Formula	Symmetry	Case	Method	Remark	Isotropic ⁹¹Zr HFCC [MHz]
ordered Hf0.5Zr0.5O2	#7	tantalum dopant on a hafnium site next to a gallium dopant on a hafnium site, polar orthorhombic phase, Hf and Zr in alternate (001) planes, charge -1, spin 1/2, about C1 symmetry, nucleus: Zr with 7 O at 2.03 to 2.29 Å, 3.44 Å from the atom with the most spin	DFT-HSE06	hardly checked against measurements for such a metal; the isotropic part is numerically unsure by about 3 MHz; the isotropic part lacks core polarization	-8.02
monoclinic ZrO2	#14	rhodium dopant on a zirconium site, charge -2, spin 1/2, about C1 symmetry, nucleus: Zr with 7 O at 1.98 to 2.27 Å, 3.26 Å from the atom with the most spin	DFT-HSE06	hardly checked against measurements for such a metal; this charge is never the stable one; the isotropic part is numerically unsure by about 3 MHz; the isotropic part lacks core polarization	2.14
AlN	-	zirconium dopant on an aluminum site, charge -1, spin 1, about C3v symmetry, nucleus: Zr with 5 N at 2.14 to 2.66 Å, part of the defect and with the most spin	DFT-HSE06	hardly checked against measurements for such a metal; much of the isotropic part may be the PAW potential's error; the isotropic part is numerically unsure by about 3 MHz; the orbital term is left out, and may be large; the isotropic part lacks core polarization	75.2